Calculated properties

Sn substituting for Sb (site 4 of 4) in Ga5AlAs2Sb4 (Pmm2) (1 in 8) was studied in SevenNet-l3i5 (machine-learned potential), where its substitution energy equals 0.4 eV.
tetragonal ordered Ge0.5Sn0.5O2 (I4_1md, #109) was studied in PBEsol, where its ρ_calc equals 6.518 g/cm3, its mean NN distance equals 1.914 angstrom, its lattice constant a equals 6.528 angstrom, its c lattice constant equals 6.106 angstrom and its average distance between Sn and its 6 nearest neighbours equals 2.047 angstrom.
Within vdW-DF3-opt2, the tetragonal Pt2BaAs2 (100) surface (I4/mmm, #139) (slab thickness = 4.5 Å) (remark: doubtful: it includes the strain energy of another functional's geometry) is found to have a specific surface energy of 1.0 J/m^2.
Within HSE06, a neutral O interstitial in Sc6Ag5Cu (Immm) (24-atom cell) is found to have a density of states N(E) averaged over approximately EF ± 0.4 eV of 0.539 states/eV per atom.
Within HSE06, the (100) surface of Ag2Sn (I4/mmm) (5.5 Å film) is found to have a work function of 3.9 eV.
tetragonal Bi4SnSc5 (I4/m, #87) was studied in r2SCAN, where its density of states N(E) averaged over approximately EF ± 0.2 eV equals 0.277 states/eV per atom.
As substituting for S in Al2SSe2 (I41md) (1 in 6) was studied in r2SCAN, where its substitution energy equals 2.4 eV.
Within LC-ωPBE, Ba_{Sr} in trigonal MoSrF6 (P312, #149) (substituted fraction x = 1/6) is found to have a calculated energy gap between occupied and unoccupied states of 8.642 eV, a net spin magnetisation per cell of 12 Bohr magnetons and a largest atomic spin magnetic moment of 1.280 Bohr magnetons.